DFT results

With PET-MAD-S 1.6 (machine-learned potential), we obtain for CuBSSe (space group I212121) a formation energy per atom of -0.34 eV/atom.
With HSE, we obtain for KSeBiS (space group Cm) a formation energy per atom of -0.78 eV/atom.
Calculations on S₃SeSnTa (space group No. 156) with LDA yield a formation energy per atom of -0.62 eV/atom.
Calculations on CdO₄Rb₂Zr (space group No. 82) with MACE-MPA-0 (machine-learned potential) yield a formation energy per atom of -2.16 eV/atom.
With PET-OMat-S (machine-learned potential), we obtain for CN₅Nb₆ (space group No. 187) a formation energy per atom of -1.01 eV/atom.
With PET-OMAD-S (machine-learned potential), we obtain for SeSn₃SrTe₃ (space group No. 38) a formation energy per atom of -0.67 eV/atom.
Calculations on Ba₂OP₂Sc₂ (space group No. 139) with LDA (remark: doubtful: it includes the strain energy of another functional's geometry) yield a formation energy per atom of -1.85 eV/atom.
Calculations on CsNaSe (space group No. 187) with vdW-DF-cx yield a formation energy per atom of -1.23 eV/atom.
With GGA-PBEsol, we obtain for CaInAlCl2F4 (space group C2) a formation energy per atom of -2.73 eV/atom.
With RPA@r2SCAN, we obtain for Ca₂O₆Os (space group No. 147) a formation energy per atom of -1.97 eV/atom.
With GGA-PBEsol, we obtain for CdHgZn2Se4 (space group R3m) a formation energy per atom of -0.50 eV/atom.
Calculations on Ga₂N₂TaTi₃ (space group No. 156) with rev-vdW-DF2 (remark: doubtful: it includes the strain energy of another functional's geometry) yield a formation energy per atom of -1.21 eV/atom.
With GGA-PBEsol, we obtain for ordered Ga₀.₂Al₀.₈P₀.₈As₀.₂ (space group No. 160) a formation energy per atom of -0.51 eV/atom.
Calculations on LaPtZn₂ (space group No. 160) with HSE (remark: doubtful: it includes the strain energy of another functional's geometry) yield a formation energy per atom of -0.73 eV/atom.
Calculations on O₂Sc₂Te (space group No. 164) with GGA-PBEsol yield a formation energy per atom of -2.79 eV/atom.
With PET-OMat-S (machine-learned potential), we obtain for AsCuNa₂ (space group No. 63) a formation energy per atom of -0.37 eV/atom.
With rVV10, we obtain for H₄KNS₄W (space group No. 82) a formation energy per atom of -0.65 eV/atom.
With r²SCAN, we obtain for AuNiSrZn₂ (space group No. 63) a formation energy per atom of -0.35 eV/atom.
Calculations on NNb₂ (space group No. 194) with TM yield a formation energy per atom of -0.74 eV/atom. Experimentally, NNb2 (phase not stated) has a formation enthalpy of -248.6 kJ/mol (298 K).
With HSE, we obtain for BiCa₂Sb₂ (space group No. 71) a formation energy per atom of -0.76 eV/atom.
With GGA-PBEsol, we obtain for IK₂NaO (space group No. 123) a formation energy per atom of -1.33 eV/atom.
Calculations on AuPt₂RhZn₂ (space group No. 139) with SOGGA yield a formation energy per atom of -0.28 eV/atom.
With HSE, we obtain for AlHf₂N₃ (space group No. 71) a formation energy per atom of -1.43 eV/atom.
Calculations on LiYSTe (space group P3m1) with MACE-MPA-0 (machine-learned potential) yield a formation energy per atom of -1.59 eV/atom.
With r²SCAN, we obtain for Al₂BeSeTe₃ (space group No. 1) a formation energy per atom of -0.63 eV/atom.
With LDA, we obtain for CdSe₂TeZn₂ (space group No. 156) a formation energy per atom of -0.47 eV/atom.
Calculations on Ti2Ir (space group I4/mcm) with HSE yield a formation energy per atom of -0.69 eV/atom.
Calculations on Cl₄NaNbO (space group No. 5) with HSE06+D3(BJ) yield a formation energy per atom of -1.86 eV/atom.
Calculations on Hf₂RhTi₃ (space group No. 166) with SevenNet-l3i5 (machine-learned potential) yield a formation energy per atom of -0.36 eV/atom.
With WC, we obtain for AgAu₂LaZn₂ (space group No. 164) a formation energy per atom of -0.45 eV/atom.
Calculations on SbSBr (space group P3m1) with PET-OMat-S+D3(BJ) (machine-learned potential) yield a formation energy per atom of -0.58 eV/atom.
With GGA-PBEsol, we obtain for ordered In₀.₅Al₀.₂₅Ga₀.₂₅Te (space group No. 1) a formation energy per atom of -0.25 eV/atom.